Calculated properties

crystal	space group	functional	L*	CIELAB a* (+ red, − green)	colour coordinate b*	metric chroma C*$_{ab}$
Fe$_2$Pt$_3$Au	P4/mmm, tetragonal	DFT (r2SCAN)	83	0.00	2	2
BaSr5Mg6	Cmmm	DFT (r2SCAN)	81	-6	0.00	6